{"formula": "P-3m1 CaMg2As2(10-11) on F-43m GaN(110)", "xc": "r2SCAN+rVV10 with HSE06 band edges", "valence band offset of CaMg2As2 with respect to GaN [eV]": 1.61, "conduction band offset of CaMg2As2 with respect to GaN [eV]": 0.451}
{"formula": "R32 Ni3Se2(10-11) on P41212 TeO2(101)", "xc": "r2SCAN+rVV10", "remark": "this method failed a lab check: work of separation", "ideal work of separation [J/m²]": 0.495}
{"formula": "GaN/amorphous Be2Ga2O5 interface", "xc": "dielectric-dependent PBE0", "remark": "a learned potential made the glass", "calculated electronic band gap of the insulating layer [eV]": 5.96}
{"formula": "Ag(100)/CaTiSiO5(100) interface", "xc": "r2SCAN+rVV10", "remark": "this method failed a lab check: work of separation", "ideal work of separation [J/m²]": 0.646}
{"formula": "In(101)/1L-BiOCl", "xc": "r2SCAN+rVV10", "work of adhesion W_adh for rigid separation [J/m²]": 0.285, "height of the monolayer above the substrate surface [angstrom]": 3.29, "contact work function [eV]": 3.93, "vacuum level change (sheet-covered minus bare surface) [eV]": 0.413}
{"formula": "ZrSi(010)/Ti3AlN(100) interface", "xc": "r2SCAN+rVV10", "ideal work of separation [J/m²]": 3.13, "shortest interatomic distance across the interface [angstrom]": 1.93, "Φ(ZrSi) − Φ(Ti3AlN) [eV]": 0.759}
{"formula": "AgPt deposited on amorphous Al2O3", "xc": "r²SCAN", "remark": "a learned potential made the glass", "vacuum work function of the separated metal slab [eV]": 4.20, "work of adhesion Wad for rigid separation [J/m²]": 0.745}
{"formula": "rhombohedral MoS2(0001)/SrAl4O7(110) heterojunction", "xc": "r2SCAN+rVV10 with HSE06 band edges", "valence band offset of MoS2 with respect to SrAl4O7 [eV]": 1.01, "conduction band offset of MoS2 with respect to SrAl4O7 [eV]": -3.17}
{"formula": "monolayer MoS2 on Ni(111)", "xc": "r2SCAN+rVV10 with HSE06 band edges", "remark": "this method failed a lab check: a barrier's change between two contacts, against spectra", "electron Schottky barrier [eV]": 0.784, "hole Schottky barrier [eV]": 1.29}
{"formula": "SrTiN2(001)/GaAs(110) interface", "xc": "r2SCAN+rVV10", "ideal work of separation [J/m²]": 0.776, "shortest interatomic distance across the interface [angstrom]": 1.95, "interface dipole potential [eV]": -2.68}
{"formula": "PbI2(0001) [4H polytype]/CdTe(111)A interface, lattice match 2", "xc": "r2SCAN+rVV10", "ideal work of separation [J/m²]": 0.244, "shortest interatomic distance across the interface [angstrom]": 3.44, "interface dipole potential [eV]": -0.353}
{"formula": "AlTaO4(001)/GeS(100) heterojunction", "xc": "r2SCAN+rVV10 with HSE06 band edges", "valence band offset of AlTaO4 with respect to GeS [eV]": -4.15, "conduction band offset of AlTaO4 with respect to GeS [eV]": -0.858}
{"formula": "Cd4OS3", "sg": "P-43m, no. 215", "xc": "r²SCAN", "net magnetization [Bohr magnetons per atom]": 0.00}
{"formula": "Pt2Si(112)/ZrSi2(021) interface", "xc": "r2SCAN+rVV10", "ideal work of separation [J/m²]": 2.91, "shortest interatomic distance across the interface [angstrom]": 2.34, "Φ(Pt2Si) − Φ(ZrSi2) [eV]": 0.453}
{"formula": "ZrNCl on PtTeS", "xc": "r2SCAN+rVV10 with HSE06 band edges", "conduction band offset of ZrNCl with respect to PtTeS [eV]": 0.766}
{"formula": "Nb(110) on a scheelite-type LiYF4(101) substrate", "xc": "r2SCAN+rVV10", "interfacial spacing d [angstrom]": 1.78}
{"formula": "Ba2TiO4(001)/HgCdO2(11-1) heterojunction", "xc": "r2SCAN+rVV10 with HSE06 band edges", "valence band offset of Ba2TiO4 with respect to HgCdO2 [eV]": -0.316, "conduction band offset of Ba2TiO4 with respect to HgCdO2 [eV]": 3.60}
{"formula": "La2Si2O7(001)/CrCl3(0001) heterojunction", "xc": "r2SCAN+rVV10 with HSE06 band edges", "valence band offset of La2Si2O7 with respect to CrCl3 [eV]": 1.58, "conduction band offset of La2Si2O7 with respect to CrCl3 [eV]": 4.62}
{"formula": "NaRhO2(0001)/MgCl2(0001) interface", "xc": "r2SCAN+rVV10", "ideal work of separation [J/m²]": 0.224, "shortest interatomic distance across the interface [angstrom]": 2.92, "interface dipole potential [eV]": 0.00769}
{"formula": "SrIn2O4(100)/RbLuO2(0001) interface", "xc": "r2SCAN+rVV10", "ideal work of separation [J/m²]": 1.29, "shortest interatomic distance across the interface [angstrom]": 2.63, "interface dipole potential [eV]": 2.72}
{"formula": "hexagonal CdS(0001)B/rhombohedral Al2O3(0001) heterojunction, lattice match 2", "xc": "r2SCAN+rVV10 with HSE06 band edges", "valence band offset of CdS with respect to Al2O3 [eV]": 0.943, "conduction band offset of CdS with respect to Al2O3 [eV]": -5.06}
{"formula": "Ag2BaGeS4(001)/PbS(100) heterojunction", "xc": "r2SCAN+rVV10 with HSE06 band edges", "valence band offset of Ag2BaGeS4 with respect to PbS [eV]": -0.688, "conduction band offset of Ag2BaGeS4 with respect to PbS [eV]": 0.495}
{"formula": "vertical W0.75Mo0.25Te2/HfNBr heterostructure of monolayers", "xc": "r2SCAN+rVV10", "interlayer binding energy [meV/Å²]": 15.2, "vdW gap width [angstrom]": 3.68, "interface dipole energy [eV]": 0.105}
{"formula": "Gd3BiO3(100)/TiCoSb(110) interface", "xc": "r2SCAN+rVV10", "ideal work of separation [J/m²]": 2.05, "shortest interatomic distance across the interface [angstrom]": 1.94, "interface dipole potential [eV]": -1.31}
{"formula": "vertical MoTe2/W0.75Mo0.25Te2 heterostructure of monolayers", "xc": "r2SCAN+rVV10", "interlayer binding energy [meV/Å²]": 17.1, "vdW gap width [angstrom]": 3.89, "interface dipole energy [eV]": -0.0105}
{"formula": "HfN(100)/1L-SnSe", "xc": "r2SCAN+rVV10 with HSE06 band edges", "remark": "the sheet didn't stay whole; this method failed a lab check: a barrier's change between two contacts, against spectra", "electron Schottky barrier [eV]": 0.114, "hole Schottky barrier [eV]": 1.43}
{"formula": "ZnIn2Te4(100)/ZnTe(110) interface", "xc": "r2SCAN+rVV10", "ideal work of separation [J/m²]": 0.208, "shortest interatomic distance across the interface [angstrom]": 2.60, "interface dipole potential [eV]": 0.473}
{"formula": "YRh2(100)/Al(100) interface", "xc": "r2SCAN+rVV10", "ideal work of separation [J/m²]": 4.07, "shortest interatomic distance across the interface [angstrom]": 2.37, "Φ(YRh2) − Φ(Al) [eV]": 0.0475}
{"formula": "SrCaSn(001)/MoSe2(0001) heterojunction", "xc": "r2SCAN+rVV10 with HSE06 band edges", "valence band offset of SrCaSn with respect to MoSe2 [eV]": 1.01, "conduction band offset of SrCaSn with respect to MoSe2 [eV]": 0.223}
{"formula": "MoSi2(001)/trigonal GeO2(01-11) contact, lattice match 2", "xc": "r2SCAN+rVV10 with HSE06 band edges", "remark": "this method failed a lab check: a barrier's change between two metals on one substrate", "electron Schottky barrier [eV]": 1.48, "hole Schottky barrier [eV]": 3.96}
{"formula": "NiO(100)/SrBi2O4(100) interface", "xc": "r2SCAN+rVV10", "ideal work of separation [J/m²]": 0.595, "shortest interatomic distance across the interface [angstrom]": 2.28, "interface dipole potential [eV]": 0.897}
{"formula": "Pnma Sb2Se3(100) on I-42d ZnSnP2(110)", "xc": "r2SCAN+rVV10 with HSE06 band edges", "valence band offset of Sb2Se3 with respect to ZnSnP2 [eV]": -0.236, "conduction band offset of Sb2Se3 with respect to ZnSnP2 [eV]": -0.612}